First-principles data

We ran optB88-vdW on Y2ScGaAl2N6 [C2] and found that its direction-averaged hole mass m_h (harmonic mean) is 0.422 m0.
When PdCu5(100) surface [C2/m] (6.3-Å-thick slab) is calculated with DFT-PBEsol, the WF is 5.00 eV.
When ThS3 [P2_1/m] is calculated with r2SCAN+D3(BJ), the conduction-band effective mass is 0.79 m0.
When ordered Hf0.25Zr0.75Se2 [P-3m1] is calculated with HSE06@PBE (remark: doubtful: the step to a band edge, which was taken from another method's bands, may not hold here), the calculated smallest direct gap is 1.031 eV.